First-principles data

Formula & Space group & Functional & Remark & Result & expt. \\
\hline
NiTi$_{2}$ & Fm-3m & SevenNet-0 (machine-learned potential) & - & formation energy -0.17 eV per atom & NiTi2 (Fd-3m): formation enthalpy = -83.68 kJ/mol (298 K) \\
Bi5AsSe3Te3 & P3m1 & PBE+D3(BJ) & doubtful: the gap is so narrow that the bands may be inverted & electron effective mass 0.23 electron masses & - \\